Computed values

cubic rhodium telluride Rh₂Te in Fm3̄m by r²SCAN => E_form -0.23 eV/atom
orthorhombic lanthanum chromium sulfide LaCrS₃ in Pnma by r²SCAN => calculated density 4.64 g/cc, energy above the convex hull of competing phases 29 meV/atom, cohesive energy 5.02 eV/atom; vs experimental value: LaCrS3 (monoclinic, P21/c): density 4.22 g/cm³ (single crystal, X-ray density)
trigonal BiZn₃CaSb₂Te in P3̄m1 by r²SCAN => E_form -0.46 eV/atom
rhombohedral thulium borate in R3̄c by HSE06, of the electrons alone, at long wavelengths => optical birefringence 0.076, n 1.752
tetragonal titanium vanadium oxide TiV₂O₆(100) slab in P4₂/mnm by r²SCAN => surface energy γ 0.74 J m⁻²
rhombohedral lanthanum yttrium nitride LaYN₂(101̄4) slab in R3̄m by r²SCAN => ionisation energy 3.23 eV
orthorhombic InLiSiS₄ in Imma by r²SCAN+rVV10 => V/N 18.9 A^3/atom
tetragonal Fe₄Ta₃Ti₂Sr₂Sb₅S₂ in I4̄m2 by r²SCAN => calculated band gap 0.00 eV